- orthorhombic Li2NbO3 in #71: r2SCAN nearest-neighbour bond length d(Nb–O) 2.00 Å
- RbHgGaF6 in P312: r2SCAN nearest-neighbour bond length d(Ga–F) 1.90 Å, nearest-neighbour bond length d(Hg–F) 2.31 Å, nearest-neighbour bond length d(Rb–F) 2.82 Å
- rhombohedral Y8SiTe3S3 in #166: r²SCAN+rVV10 nearest-neighbour bond length d(Y–S) 2.73 Å, nearest-neighbour bond length d(Y–Si) 2.81 Å, nearest-neighbour bond length d(Y–Te) 3.07 Å
- cubic Fr2KRhF6 in #225: r2SCAN nearest-neighbour bond length d(Rh–F) 1.99 Å, nearest-neighbour bond length d(K–F) 2.58 Å, nearest-neighbour bond length d(Fr–F) 3.25 Å
- BaAg2InSe4 in I-42m: r²SCAN+rVV10 nearest-neighbour bond length d(In–Se) 2.60 Å, nearest-neighbour bond length d(Ag–Se) 2.65 Å, nearest-neighbour bond length d(Ba–Se) 3.34 Å
- tetragonal Y2SbTe in #123: r²SCAN+rVV10 nearest-neighbour bond length d(Y–Sb) 3.08 Å, nearest-neighbour bond length d(Y–Te) 3.08 Å
- trigonal Rh2Ir7 in #162: r2SCAN nearest-neighbour Ir–Ir distance 2.70 Å, nearest-neighbour bond length d(Rh–Ir) 2.71 Å
- orthorhombic AgZn2Cl5 in #63: r²SCAN+rVV10 nearest-neighbour bond length d(Zn–Cl) 2.19 Å, nearest-neighbour bond length d(Ag–Cl) 2.47 Å
- monoclinic NaCrF4 in #14: r²SCAN+U nearest-neighbour bond length d(Cr–F) 1.87 Å, nearest-neighbour bond length d(Na–F) 2.21 Å
- rhombohedral Cs4YNp3S8 in #166: r²SCAN+rVV10 nearest-neighbour bond length d(Y–S) 2.78 Å, nearest-neighbour bond length d(Np–S) 2.82 Å, nearest-neighbour bond length d(Cs–S) 3.47 Å
- Cs11RbO3 in Pmn21: r²SCAN+rVV10 nearest-neighbour bond length d(Cs–O) 2.72 Å, nearest-neighbour bond length d(Cs–Rb) 4.94 Å
- TlSe-type thallium indium disulfide in #140: r²SCAN+rVV10 nearest-neighbour bond length d(In–S) 2.50 Å, nearest-neighbour Tl–Tl distance 3.33 Å
- AgCu2F8 in P21/c: r2SCAN nearest-neighbour bond length d(Cu–F) 1.75 Å, nearest-neighbour bond length d(Ag–F) 2.10 Å
- monoclinic Sr2AgZnN in #11: r2SCAN nearest-neighbour bond length d(Zn–N) 1.92 Å, nearest-neighbour bond length d(Sr–N) 2.54 Å, nearest-neighbour bond length d(Ag–Zn) 2.56 Å
- trigonal Fe2Co in #164: r2SCAN nearest-neighbour bond length d(Fe–Co) 2.45 Å
- CaMg2NpO6 in R3: r²SCAN+U nearest-neighbour bond length d(Mg–O) 2.04 Å, nearest-neighbour bond length d(Np–O) 2.06 Å, nearest-neighbour bond length d(Ca–O) 2.27 Å
- rhombohedral Ca2Mg3Zn in #166: r2SCAN nearest-neighbour bond length d(Mg–Zn) 3.01 Å, nearest-neighbour bond length d(Ca–Mg) 3.50 Å
- Rb3Y3PuS8 in R-3m: r²SCAN+rVV10 nearest-neighbour bond length d(Pu–S) 2.71 Å, nearest-neighbour bond length d(Y–S) 2.75 Å, nearest-neighbour bond length d(Rb–S) 3.32 Å
- triclinic LiAgH2F8 in #2: r²SCAN+rVV10 nearest-neighbour bond length d(H–F) 0.94 Å, nearest-neighbour bond length d(Ag–F) 1.89 Å, nearest-neighbour bond length d(Li–F) 1.96 Å
- trigonal PtCrRhO6 in #163: r2SCAN nearest-neighbour bond length d(Cr–O) 1.91 Å, nearest-neighbour bond length d(Pt–O) 1.99 Å, nearest-neighbour bond length d(Rh–O) 2.00 Å
- rhombohedral ZrTiF6 in #166: r²SCAN+U nearest-neighbour bond length d(Zr–F) 2.02 Å, nearest-neighbour bond length d(Ti–F) 2.11 Å
- hexagonal Mg2Ag3Ge in #194: r2SCAN nearest-neighbour bond length d(Ag–Ge) 2.67 Å, nearest-neighbour bond length d(Mg–Ag) 3.06 Å
- trigonal Y2Pd12As7 in #147: r2SCAN nearest-neighbour bond length d(Pd–As) 2.45 Å, nearest-neighbour bond length d(Y–As) 3.12 Å
- orthorhombic RaYAgTe3 in #63: r²SCAN+rVV10 nearest-neighbour bond length d(Ag–Te) 2.79 Å, nearest-neighbour bond length d(Y–Te) 3.09 Å, nearest-neighbour bond length d(Ra–Te) 3.55 Å